Within HSE06, PtGaS (#4) is found to have a calculated lowest direct band-gap energy E_dir of 0.701 eV. A neutral Se-on-Cr antisite in Cr4GeSe8 (F-43m) (26-atom cell, from the pure elements) was studied in r2SCAN+rVV10 (remark: doubtful: it includes the strain energy of another functional's geometry), where its E_form equals 2.74 eV. Within WC, a neutral Se_Bi center in Bi2InSe4I (#12) (24-atom cell, from the pure elements) (remark: doubtful: it includes the strain energy of another functional's geometry) is found to have an E_form of 2.23 eV. Within HSE06, SrSiV2O8(10-10) (#147) (9.2 Å film) is found to have a mean nearest-neighbour distance of 1.721 angstrom, a film thickness (nucleus to nucleus) of 11.21 angstrom and a shortest interatomic contact of 1.556 angstrom. Within vdW-DF2, a neutral H_i center in vanadium monoxide (VO) (#129) (32-atom cell) (remark: doubtful: the cells may differ in a second way, such as a distortion that only some of them made, so their differences needn't come from the stated change) is found to have a density of states N(E) averaged over approximately E_F ± 0.4 eV of 0.547 states/eV per atom. A Bi_Si center (5-fold site) in CaCu4Si3 (#123) (1 in 12) was studied in HSE12, where its density of states N(E) averaged over approximately E_F ± 0.4 eV equals 0.247 states/eV per atom. Within r²SCAN, Mn3Fe2Co6Ge (#44) is found to have a mean atomic volume of 11.5 Å³ per atom. Within BEEF-vdW, Ti2Ru3Ir3Al4 (#44) is found to have a density of states N(E) averaged over approximately E_F ± 0.4 eV of 0.280 states/eV per atom. A neutral Ru vacancy in RuCuAl6 (P2/m) (32-atom cell) was studied in r²SCAN, where its density of states N(E) averaged over approximately E_F ± 0.4 eV equals 0.403 states/eV per atom. A neutral C_i center in ZrCuAl2 (#123) (32-atom cell) was studied in r²SCAN, where its density of states N(E) averaged over approximately E_F ± 0.4 eV equals 0.338 states/eV per atom. Within r²SCAN, CaAg2TeSe4(110) (#74) (5.7 Å film) is found to have an E_vac − E_CBM of 4.25 eV. A neutral V_Ag center in SrAg2Te2 (#139) (25-atom cell, from the pure elements) was studied in SCAN+rVV10, where its E_form equals 0.54 eV. A neutral V_Ni center in PtPdNi2 (#123) (32-atom cell, from the pure elements) was studied in MACE-MPA-0 (machine-learned potential), where its E_form equals 1.10 eV. Within mBEEF, Pd4Te(010) (#43) (9.9 Å film) is found to have a work function φ of 4.58 eV. Within WC, SrNiCu2(10-10) (#166) (4.7 Å film) is found to have a work function φ of 2.69 eV. Within PBEsol, a N_O center (2-fold site) in NaInGe2O6 (#15) (1 in 24) (remark: doubtful: two programs disagree under PBEsol) is found to have a maximum atom-resolved spin moment of 0.599 μ_B. Within MS1, Sc4SiTe3 (I4/mmm) is found to have a density of states N(E) averaged over approximately E_F ± 0.4 eV of 0.441 states/eV per atom. TiCr5Si2 (P-4m2) was studied in r²SCAN, where its density of states N(E) averaged over approximately E_F ± 0.4 eV equals 0.593 states/eV per atom. Within r²SCAN, a neutral Fe_i center in La2Fe2GeSi (#99) (24-atom cell, from the pure elements) is found to have an E_form of 2.32 eV. A Cl_O center (4-fold site) in La2Ni2O5 (#15) (1 in 20) was studied in HSE06, where its calculated maximum gap around the Fermi energy equals 1.612 eV, its calculated ε(lowest unoccupied) − ε(highest occupied) equals 0.000 eV, its total magnetic moment per cell equals 7 μ_B and its maximum atom-resolved spin moment equals 1.646 μ_B. Within r2SCAN+SOC, Sc2TiNbGe2 (P-4m2) is found to have a density of states N(E) averaged over approximately E_F ± 0.4 eV of 0.687 states/eV per atom. Sc6ReO12 (R-3) was studied in HSE06, where its magnetic moment per atom equals 0.05 Bohr magnetons per atom. Within PBEsol, Co5Si3 (Cmmm) is found to have a Debye temperature Θ_D from the average sound velocity of 654.8 K. Within optPBE-vdW, Au2Al(110) (#225) (17.0 Å film) (remark: doubtful: it includes the strain energy of another functional's geometry) is found to have a surface energy per unit area of 0.91 J/m^2. WCo2Ni (#123) was studied in WC, where its density of states N(E) averaged over approximately E_F ± 0.4 eV equals 0.839 states/eV per atom. Within SOGGA, MgY8S4(101) (#87) (3.7 Å film) (remark: doubtful: it includes the strain energy of another functional's geometry) is found to have a surface energy per unit area of 1.32 J/m^2. A neutral Co-on-Au antisite in AuCoO2 (P63/mmc) (32-atom cell, from the pure elements) was studied in PBEsol (remark: doubtful: the run may have ended in a false, metastable or unconverged electronic or spin state), where its E_form equals 0.30 eV. Within LDA, U2Ni3Al (#194) is found to have a calculated E_g of 0.00 eV. K2PtH4(100) (#136) (13.9 Å film) was studied in HISS, where its E_vac − E_CBM equals 1.36 eV. Within optB88-vdW, Hf2VC3(110) (#139) (9.0 Å film) is found to have a work function φ of 3.78 eV. Within PBEsol+DMFT, VNbO4(001) (#88) (5.1 Å film) is found to have a largest screened d-shell local moment in the paramagnetic phase of 1.911 μ_B and a maximum equal-time d-shell moment of 2.118 μ_B. Within r²SCAN, a neutral Ti vacancy (next to 2 Au, 4 Nb and 2 Ti) in Ti5Nb2Au (I4/mmm) (32-atom cell, from the pure elements) is found to have an E_form of 1.90 eV.